Simulation summary

When the band of the torsion of CH3 bonded to N (mixed with the torsion of CH3 bonded to C; Hf-N stretch of N bonded to two C and Hf; one mode per cell) at the reacting site after the step Si-H* + Hf(NEtMe)4 → Si-Hf(NEtMe)3* + HNEtMe on H/Si(111) at 1 ML coverage (one H atop each surface Si) (1.2 nm² cell) is calculated with DFT (PBEsol) (remark: not checked against measurements; the product may have lower forms; rough, from few k-points), the infrared intensity (per cell, summed over both in-plane directions) is 6.5 km/mol. We ran DFT (PBEsol) on the band of the symmetric C-H stretch of CH2 bonded to two C (mixed with the symmetric C-H stretch of CH2 bonded to C and Si; one mode per cell) at the reacting site after the step O-H* + Si(nPr)Cl3 → O-Si(nPr)Cl2* + HCl on a-SiO2 surface at a coverage of 4.1 OH/nm² (1.5 nm² cell) (remark: not checked against measurements; one small patch, and a learned potential made the glass; the product may have lower forms; rough, from few k-points) and found that its infrared intensity (per cell, summed over both in-plane directions) is 24 km/mol.